Simulation summary

r²SCAN gives a TiSi(010) slab [Cmcm] (4.7 Å thick layer) a WF of 3.6 eV.

HSE06 gives a Cd3S2Se(010) slab [Cc] (3.6 Å thick layer) an avg. NN distance rNN of 2.483 Å, a distance between the top and bottom atomic planes of the slab of 2.101 Å and a shortest interatomic distance d_min of 2.461 Å.

HSE06 predicts that the (001) surface of Ni5GeAs2 [Immm] (11.2 Å film) (remark: doubtful: it includes the strain energy of another functional's geometry) has a surface energy γ of 1.2 J m-2.

GGA-PBEsol predicts that N substituting for O (site 2 of 4) in Ba2Sc2O5 [C2/c] (1 in 20) has a net spin magnetisation per cell of 1 μ_B and a largest atomic spin magnetic moment of 0.638 μ_B.

r2SCAN+rVV10 predicts that a CrPt5(101) slab [P4/mmm] (10.6 Å thick layer) has a total magnetic moment per atom of 0.5 μB/atom.

optB88-vdW gives a SrCa2Cu9(100) slab [C2/m] (12.6 Å thick layer) a WF of 2.9 eV.

BEEF-vdW gives a Cd dopant on a Ti site (site 1 of 2) in gamma-Ti3O5 (1 out of 12) a density of states within about 0.4 eV of the Fermi energy of 0.668 states/eV per atom.

GGA-PBEsol predicts that a Hf4CN(010) slab [Cmmm] (11.3 Å thick layer) has a WF of 3.5 eV.

GGA-PBEsol gives an ordered In0.5Al0.5Se(100) slab [I4/mcm] (12.2 Å thick layer) (remark: doubtful) a density of states within about 0.2 eV of the Fermi energy of 0.140 states/eV per atom.

LDA predicts that a neutral Cu antisite on the Se site (site 2 of 2) in YScCu2O2Se2 [P4mm] (supercell size: 32 atoms) (remark: doubtful: the moment doesn't fit the electron count, so bands are partly filled on this k-mesh) has a net spin magnetisation per cell of 0.535 μ_B and a largest atomic spin magnetic moment of 0.043 μ_B.

AM05 predicts that an Ag5Cu2(11-20) slab [R-3m] (4.2 Å thick layer) has a WF of 4.1 eV.

r2SCAN+D3(BJ) gives a neutral Ga antisite on the Al site (site 1 of 2) in ordered Ga0.25Al0.75Sb [Pmm2] (32-atom supercell, elemental reference states) a defect formation energy of 0.0 eV.

r²SCAN predicts that a neutral Ga-on-La antisite in La2AuGa7 [P-4m2] (30-atom cell) has a density of states within about 0.4 eV of the Fermi energy of 0.296 states/eV per atom.

LDA predicts that a Cd dopant on an In site in InGa3N2Sb2 [C2] (1 out of 4) has a ΔE_sub of 0.7 eV.

HSE06 predicts that NbV6Mo2 [C2/m] has a calculated Eg of 0.0 eV.

r²SCAN predicts that a neutral Ba vacancy in BaMg4GeSi2 [P4/mmm] (32-atom cell) has a density of states within about 0.4 eV of the Fermi energy of 0.217 states/eV per atom.

LDA predicts that a Pt3Ni2Au(110) slab [P4/mmm] (7.7 Å thick layer) has a density of states within about 0.2 eV of the Fermi energy of 1.508 states/eV per atom, a degree of spin polarisation around EF of -49.21 % and a largest atomic spin magnetic moment of 0.761 μ_B.

PET-OMat-S (machine-learned potential) predicts that a neutral Fe-site vacancy (site 4 of 4) in Fe15Ni [Pm-3m] (Ni-rich environment, 32 atoms per supercell) has a defect formation energy of 2.1 eV.

SevenNet-l3i5 (machine-learned potential) predicts that a neutral Ga antisite on the Ir site (site 2 of 3) in Y2Ir4GaGe3 [P-4m2] (30-atom supercell, elemental reference states) has a defect formation energy of 1.1 eV.

GGA-PBEsol gives As substituting for Se (site 2 of 3) in Zn6SSe5 [Pmm2] (1 in 10) a ΔE_sub of 2.0 eV.

HSE06 predicts that Y substituting for Ca in CaCl2 [P42/mnm] (1 in 8) has a ΔE_sub of 1.9 eV.

r²SCAN gives a neutral Nb-site vacancy in Nb3Zn [Pm-3n] (supercell size: 32 atoms) a density of states within about 0.4 eV of the Fermi energy of 1.077 states/eV per atom.

GGA-PBEsol gives a film with its surfaces parallel to the (110) planes of InMnI3 (~8 Å thick, indexed on the ordered crystal's axes) (remark: not the ground state) a total magnetic moment per atom of 1.0 μB/atom.

When undoped CuAlS2 (chalcopyrite, I-42d) is measured, the band gap is 3.5 eV. r²SCAN predicts that a Hg dopant on a Cu site in chalcopyrite CuAlS2 (6.25% Hg-doped) has a calculated largest eigenvalue gap in the neighborhood of the Fermi level of 1.234 eV and a calculated HOMO-LUMO gap of 0.244 eV.

HSE06 gives Ba2SrCl6 [P-62m] a calculated largest eigenvalue gap in the neighborhood of the Fermi level of 5.711 eV and a calculated HOMO-LUMO gap of 5.711 eV.

r2SCAN+D3(BJ)-ATM predicts that a neutral Ag antisite on the As site in AgAsO3 [R-3] (30-atom supercell, elemental reference states) (remark: doubtful: it includes the strain energy of another functional's geometry) has a defect formation energy of 5.9 eV.

r²SCAN predicts that a neutral Se-site vacancy (site 2 of 3) in MgZn7S5Se3 [P3m1] (supercell size: 48 atoms) has a calculated largest eigenvalue gap in the neighborhood of the Fermi level of 1.942 eV and a calculated HOMO-LUMO gap of 1.942 eV.

r2SCAN+D3(BJ) gives a 2D sheet of C3NH5Br [P-1] (1-layer) a calculated Eg of 4.2 eV.

GGA-PBEsol gives SrV4O10 [P-1] a formation energy from the elements of -2.6 eV/atom.

LDA gives a neutral Cd antisite on the Pb site (site 2 of 4) in Pb4Cd2SnTe7 [Cm] (42-atom supercell, elemental reference states) (remark: doubtful: it includes the strain energy of another functional's geometry) a defect formation energy of 0.5 eV.

r2SCAN+D3(BJ)-ATM+SOC predicts that a neutral In-site vacancy (site 2 of 6) in In6P2AsSb3 [Pmm2] (24-atom supercell, elemental reference states) (remark: doubtful: it includes the strain energy of another functional's geometry) has a defect formation energy of 3.1 eV.

r2SCAN+D3(BJ)-ATM predicts that a neutral N-site vacancy (site 1 of 3) in Ta6Nb2CN3 [P2/m] (supercell size: 24 atoms) has a density of states within about 0.4 eV of the Fermi energy of 0.489 states/eV per atom.